Simulation summary

[r2SCAN meta-GGA] Ba2IrZnN [No. 123], +2% axial strain in the [110] direction: cell parameter a = 5.826 Å, unit-cell edge length c = 3.766 Å, mass per unit volume = 7.098 g/cc, nearest-neighbor distance averaged over all atoms = 2.612 Å, shortest center-to-vertex distance in the Ba coordination polyhedron = 2.913 Å, maximum distance from Ba to its first-shell neighbors = 2.913 Å
[r2SCAN meta-GGA] ordered Sn0.4Ge0.6Se0.2Te0.8 [No. 44]: cell parameter a = 4.218 Å, unit-cell parameter b = 6.093 Å, unit-cell edge length c = 22.70 Å, mass per unit volume = 5.947 g/cc, nearest-neighbor distance averaged over all atoms = 2.842 Å
[r2SCAN meta-GGA] Y2ScAlS6 [No. 146]: cell parameter a = 6.606 Å, unit-cell edge length c = 17.34 Å, mass per unit volume = 3.361 g/cc, nearest-neighbor distance averaged over all atoms = 2.509 Å
[HSE06 hybrid DFT] Sr2SbBr [No. 141]: cell parameter a = 6.549 Å, unit-cell edge length c = 13.74 Å, mass per unit volume = 4.247 g/cc, nearest-neighbor distance averaged over all atoms = 3.250 Å, average nearest-neighbor distance around Sb (CN = 6) = 3.267 Å
[r2SCAN+D3(BJ)] HfSnS2Te2 [No. 156]: cell parameter a = 3.835 Å, unit-cell edge length c = 12.91 Å, mass per unit volume = 6.227 g/cc, nearest-neighbor distance averaged over all atoms = 2.689 Å, shortest center-to-vertex distance in the S coordination polyhedron = 2.551 Å, maximum distance from S to its first-shell neighbors = 2.631 Å
[DFT (PBEsol)] ZnInGaSe2STe [P1]: cell parameter a = 5.727 Å, unit-cell parameter b = 5.782 Å, unit-cell edge length c = 6.730 Å, mass per unit volume = 5.166 g/cc, nearest-neighbor distance averaged over all atoms = 2.416 Å
[DFT (PBEsol)] ordered Cs0.5Rb0.5InBr3 [No. 8]: cell parameter a = 15.63 Å, unit-cell parameter b = 9.107 Å, unit-cell edge length c = 6.394 Å, mass per unit volume = 3.682 g/cc, nearest-neighbor distance averaged over all atoms = 2.766 Å, β (conventional cell) = 113.2 deg
[DFT (PBEsol)] gallium phosphate [No. 82]: cell parameter a = 4.907 Å, unit-cell edge length c = 7.419 Å, mass per unit volume = 3.062 g/cc, nearest-neighbor distance averaged over all atoms = 1.592 Å; vs observed: GaPO4 (P3121): density = 3570 kg/m³, or 3.57 g/cm³
[r2SCAN meta-GGA] ordered Ge0.5Si0.5C [No. 160], +0.5% axial strain in the [0001] direction: cell parameter a = 3.152 Å, unit-cell edge length c = 16.25 Å, mass per unit volume = 4.443 g/cc, nearest-neighbor distance averaged over all atoms = 1.776 Å, shortest center-to-vertex distance in the Ge coordination polyhedron = 1.969 Å, maximum distance from Ge to its first-shell neighbors = 1.969 Å
[r2SCAN meta-GGA] ordered GaP0.5As0.25Sb0.25 [No. 156], +1% axial strain in the [1-100] direction: cell parameter a = 4.026 Å, unit-cell edge length c = 13.21 Å, mass per unit volume = 4.845 g/cc, nearest-neighbor distance averaged over all atoms = 2.417 Å, shortest center-to-vertex distance in the P coordination polyhedron = 2.359 Å, maximum distance from P to its first-shell neighbors = 2.438 Å
[r2SCAN meta-GGA] B3 beryllium selenide, under 5 GPa: cell parameter a = 5.066 Å, mass per unit volume = 4.495 g/cc, nearest-neighbor distance averaged over all atoms = 2.194 Å, shortest center-to-vertex distance in the Be coordination polyhedron = 2.194 Å, maximum distance from Be to its first-shell neighbors = 2.194 Å, relative change in volume ΔV/V_0 = -5.473 %; vs observed: BeSe (cF8, F-43m) at ambient pressure: a = 5.14 Å; BeSe (sphalerite, F-43m) at ambient pressure: density = 4.315 g/cm³
[r2SCAN meta-GGA] MnCoNi4 [Pmm2], at 20 GPa: cell parameter a = 2.455 Å, unit-cell parameter b = 3.399 Å, unit-cell edge length c = 7.321 Å, mass per unit volume = 9.477 g/cc, nearest-neighbor distance averaged over all atoms = 2.400 Å, shortest center-to-vertex distance in the Mn coordination polyhedron = 2.449 Å
[r2SCAN meta-GGA] Mg2AuAg [P4/mmm]: cell parameter a = 4.581 Å, unit-cell edge length c = 3.371 Å, mass per unit volume = 8.296 g/cc, nearest-neighbor distance averaged over all atoms = 2.844 Å
[r2SCAN meta-GGA] GaAl2P2As [P3m1], at 0.5 GPa: cell parameter a = 3.906 Å, unit-cell edge length c = 9.562 Å, mass per unit volume = 3.424 g/cc, nearest-neighbor distance averaged over all atoms = 2.375 Å, shortest center-to-vertex distance in the P coordination polyhedron = 2.362 Å, maximum distance from P to its first-shell neighbors = 2.382 Å
[r2SCAN meta-GGA] ordered Ca2Ta0.5Nb0.5N3 [No. 5]: cell parameter a = 10.33 Å, unit-cell parameter b = 6.730 Å, unit-cell edge length c = 5.933 Å, mass per unit volume = 4.673 g/cc, nearest-neighbor distance averaged over all atoms = 2.102 Å, β (conventional cell) = 116.8 deg
[r2SCAN+D3(BJ)] ordered Sn0.875Ge0.125AsSe [No. 3], under 3 GPa: cell parameter a = 5.315 Å, unit-cell parameter b = 11.11 Å, unit-cell edge length c = 10.61 Å, mass per unit volume = 5.657 g/cc, nearest-neighbor distance averaged over all atoms = 2.476 Å, shortest center-to-vertex distance in the As coordination polyhedron = 2.438 Å